Simulation summary

Q: What does PBEsol give for a gallium dopant on a silicon site in cobalt hafnium silicide Co2HfSi2 in I4/mmm (1 of 10 replaced)?
A: The substitution energy E_sub is 1.27 eV.

Q: What does r²SCAN give for Ti2NbRh2Cu2Al in Pmm2?
A: The DOS within ~0.4 eV of E_F is 0.744 states/eV per atom and the ΔE_mix vs. Pmm2 Ti3Rh2Cu2Al and Pmm2 Nb3Rh2Cu2Al is 2.992 meV/atom.

Q: What does PBEsol give for the (11-20) surface plane of Sc-Ru-Co-Ga compound ScRu2CoGa4 in R-3m (6.4 Å thick layer)?
A: The surface energy σ is 1.60 J/m².

Q: What does MACE-MPA-0+D3(BJ) (machine-learned potential) give for ZnSi2O5 in Cmcm?
A: The bulk modulus B is 185 GPa.

Task: estimate the r²SCAN result for a hafnium dopant on a scandium site (9-fold site) in Sc5Si2Sb in Fmmm (1 of 20 replaced).
Answer: substitution energy E_sub 0.40 eV

Q: What does MACE-MPA-0 (machine-learned potential) give for Mg2CdZnO4 in Cm?
A: The G_Hill is 32.84 GPa, the Hill Young's modulus E_H is 89.01 GPa, the polycrystalline Poisson's ratio ν (Hill average) is 0.355, the speed of sound (longitudinal, polycrystalline) is 5.685 km/s, the S-wave velocity of the polycrystalline material is 2.695 km/s and the θ_D^el is 380.7 K.

Q: What does HSE06 give for the potassium praseodymium oxide KPrO2 in R-3m?
A: The DOS within ~0.2 eV of E_F is 0.466 states/eV per atom, the near-E_F spin polarization is 100 % and the maximum atom-resolved spin moment is 1.906 Bohr magnetons.

Q: What does MS-PBEl give for the vanadium sulfide V2S in P4/nmm?
A: The DOS within ~0.4 eV of E_F is 0.676 states/eV per atom.

Task: estimate the SOGGA result for a (10-10) film of Ti-In-Al compound Ti3In3Al2 (~13 Å thick, indexed on the ordered crystal's axes, outermost Al replaced by Rh).
Answer: workfunction 4.18 eV

Q: What does r²SCAN give for BaSrRhO3 in C2/m?
A: The E_f is -2.24 eV atom⁻¹.

Q: What does MACE-MPA-0 (machine-learned potential) give for the hafnium gold gallium nitride Hf4AuGaN2 in P-6m2?
A: The elastic stiffness constant C44 is 67.04 GPa, the polycrystalline Poisson's ratio ν (Hill average) is 0.307, the speed of sound (longitudinal, polycrystalline) is 4.168 km/s, the S-wave velocity of the polycrystalline material is 2.200 km/s and the θ_D^el is 293.0 K.

Q: What does r2SCANh give for a sodium dopant on a barium site (site 2 of 4) in barium chromium nitride Ba5CrN5 in C2/m (1 of 20 replaced) (remark: doubtful)?
A: The calculated maximum bandgap in the neighbourhood of the Fermi energy is 0.361 eV.

Q: What does r2SCAN+rVV10 give for the (010) surface plane of Zr-Ni-Cu compound Zr2NiCu in P21/m (6.2 Å thick layer)?
A: The DOS within ~0.2 eV of E_F is 0.984 states/eV per atom.

Q: What does PET-OMat-S (machine-learned potential) give for ordered AgAlSTe0.5Se0.5 in P1?
A: The S-wave velocity of the polycrystalline material is 2.038 km/s and the θ_D^el is 233.8 K.

Q: What does r2SCAN+SOC give for the Hf-Ru-Ga compound Hf3Ru2Ga in P4/mmm?
A: The DOS within ~0.4 eV of E_F is 0.582 states/eV per atom.

Q: What does HSE06 give for ordered IrI2.5Br0.5 in Cm?
A: The calculated band gap is 2.26 eV.

Q: What does PBEsol give for the (100) surface plane of Sr-Zn-Sn compound SrZn2Sn2 in P21/m (9.4 Å thick layer)?
A: The surface energy σ is 0.65 J/m².

Task: estimate the HSE06 result for the (100) surface of Mg2Zn3Te5 in I-4m2 (4.4 Å film).
Answer: surface energy σ 0.24 J/m²

Q: What does MEAM (force field) give for the Pd-Cu compound Pd4Cu5 in I4/mmm?
A: The cell volume per atom is 12.7 Å^3/atom.

Q: What does rVV10 give for a neutral zirconium antisite on the hafnium site (site 1 of 2) in ordered Hf0.4Zr0.4Ti0.2Se2 in P3m1 (45-site supercell)?
A: The DOS within ~0.4 eV of E_F is 0.216 states/eV per atom.

Task: estimate the PBEsol result for the Mg-Ta-Rh compound MgTaRh2 in I4/mmm.
Answer: DOS within ~0.2 eV of E_F 0.366 states/eV per atom, mean Fermi velocity ⟨v_F⟩ 5.387 10⁵ m/s, G_Hill 79.11 GPa, Hill Young's modulus E_H 210.3 GPa, elastic stiffness constant C11 279.9 GPa and elastic stiffness constant C12 149.6 GPa

Q: What does MACE-MPA-0 (machine-learned potential) give for Ca4Sn2S3O5 in Pm (remark: doubtful: the cell and its end members may not have kept one structure)?
A: The ΔE_mix vs. Pbam Ca2SnO4 and Pbam Ca2SnS4 is 111.9 meV/atom.

Q: What does r²SCAN give for NbRu5Si4 in P4/mmm?
A: The calculated band gap is 0.00 eV.

Task: estimate the PBEsol result for the (110) surface plane of In-Ni-Bi compound InNiBi in F-43m (6.7 Å thick layer).
Answer: surface energy σ 0.70 J/m²